Simulation summary

S2 Se2 Ti1 W1 (P-6m2), (0001) in-plane biaxial strain of +2.4% | GFN1-xTB (tight binding) (remark: doubtful: it relaxed to a cell whose proportions differ from the given one's by over 8%) | volume per atom: 18 Å^3/atom
Cs1 Na2 Se4 Ta1 (I-42m) | DFT (PBEsol) | stiffness matrix element C33: 24.39 GPa | stiffness matrix element C44: 4.55 GPa | VRH Poisson's ratio: 0.354 | longitudinal sound velocity vl (polycrystalline): 2.510 km s⁻¹ | aggregate shear-wave velocity VS: 1.192 km s⁻¹ | Debye temperature from elastic constants: 125.3 K
Cu2 Mg1 Sc3 (P4/mmm) | PET-OMat-S (machine-learned potential) | volume per atom: 19 Å^3/atom
Pd5 Se1 Y1 (P4/mmm), +3% uniaxial deformation along [001], cell otherwise fixed | PET-OMAD-S (machine-learned potential) | E_strain: 8.950 meV atom⁻¹ | uniaxial stress (tension positive): 5.526 GPa